## L10 PdPt in P4/mmm
r2SCAN meta-GGA results
partial DOS of Pd 4d states at E_F per eV and Pd atom: 1.49
partial DOS of Pt 5d states at E_F per eV and Pt atom: 1.61

## Sr4CuTi3O12 in Im-3m
r2SCAN meta-GGA results
partial DOS of Sr 4d states at E_F per eV and Sr atom: 0.015
partial DOS of Cu 3d states at E_F per eV and Cu atom: 0.30
partial DOS of Ti 3d states at E_F per eV and Ti atom: 0.016
partial DOS of O 2p states at E_F per eV and O atom: 0.44

## MnGaSe3 in Pnma
r2SCAN meta-GGA results
partial DOS of Mn 3d states at E_F per eV and Mn atom: 0.30
partial DOS of Ga 4s states at E_F per eV and Ga atom: 0.005
partial DOS of Ga 4p states at E_F per eV and Ga atom: 0.039
partial DOS of Se 4p states at E_F per eV and Se atom: 0.29

## Th2Pt4BeSi3 in P-4m2
r2SCAN meta-GGA results
partial DOS of Th 6d states at E_F per eV and Th atom: 0.67
partial DOS of Th 5f states at E_F per eV and Th atom: 0.22
partial DOS of Pt 5d states at E_F per eV and Pt atom: 0.34
partial DOS of Si 3p states at E_F per eV and Si atom: 0.35

## Mg2IrPt in P4/mmm
r2SCAN meta-GGA results
partial DOS of Ir 5d states at E_F per eV and Ir atom: 0.52
partial DOS of Pt 5d states at E_F per eV and Pt atom: 0.24

## BaMg4Pd in Pmma
r2SCAN meta-GGA results
partial DOS of Ba 5d states at E_F per eV and Ba atom: 1.07
partial DOS of Pd 4d states at E_F per eV and Pd atom: 0.10

## Ni24Pt5 in I-43m
r2SCAN meta-GGA results
partial DOS of Ni 3d states at E_F per eV and Ni atom: 1.25
partial DOS of Pt 5d states at E_F per eV and Pt atom: 0.44

## MgMn4Sn6 in I-42m
r2SCAN meta-GGA results
partial DOS of Mn 3d states at E_F per eV and Mn atom: 0.61
partial DOS of Sn 5s states at E_F per eV and Sn atom: 0.045
partial DOS of Sn 5p states at E_F per eV and Sn atom: 0.27

## CuAu4Zn2Ge in R-3m
r2SCAN meta-GGA results
partial DOS of Cu 3d states at E_F per eV and Cu atom: 0.091
partial DOS of Au 5d states at E_F per eV and Au atom: 0.070
partial DOS of Zn 3d states at E_F per eV and Zn atom: 0.005
partial DOS of Ge 4s states at E_F per eV and Ge atom: 0.10
partial DOS of Ge 4p states at E_F per eV and Ge atom: 0.37

## MgAu5Al in P4/mmm
r2SCAN meta-GGA results
partial DOS of Au 5d states at E_F per eV and Au atom: 0.075
partial DOS of Al 3p states at E_F per eV and Al atom: 0.37

## ScCo4Al3 in P4/mmm
r2SCAN meta-GGA results
partial DOS of Sc 3d states at E_F per eV and Sc atom: 0.18
partial DOS of Co 3d states at E_F per eV and Co atom: 0.20
partial DOS of Al 3p states at E_F per eV and Al atom: 0.091

## Mg4IrAg3 in P4/mmm
r2SCAN meta-GGA results
partial DOS of Ir 5d states at E_F per eV and Ir atom: 0.26
partial DOS of Ag 4d states at E_F per eV and Ag atom: 0.025

## VWB3 in Cmcm
r2SCAN meta-GGA results
partial DOS of V 3d states at E_F per eV and V atom: 1.07
partial DOS of W 5d states at E_F per eV and W atom: 0.51
partial DOS of B 2p states at E_F per eV and B atom: 0.064

## Zr2CoCuZn in P21/m
r2SCAN meta-GGA results
partial DOS of Zr 4d states at E_F per eV and Zr atom: 0.99
partial DOS of Co 3d states at E_F per eV and Co atom: 0.58
partial DOS of Cu 3d states at E_F per eV and Cu atom: 0.12
partial DOS of Zn 3d states at E_F per eV and Zn atom: 0.016

## Heusler Co2TiSn in Fm-3m
r2SCAN meta-GGA results
partial DOS of Co 3d states at E_F per eV and Co atom: 0.13
partial DOS of Ti 3d states at E_F per eV and Ti atom: 0.41
partial DOS of Sn 5s states at E_F per eV and Sn atom: 0.006
partial DOS of Sn 5p states at E_F per eV and Sn atom: 0.092

## Ti6AgSb2 in P-62m
r2SCAN meta-GGA results
partial DOS of Ti 3d states at E_F per eV and Ti atom: 1.06
partial DOS of Ag 4d states at E_F per eV and Ag atom: 0.082
partial DOS of Sb 5s states at E_F per eV and Sb atom: 0.004
partial DOS of Sb 5p states at E_F per eV and Sb atom: 0.041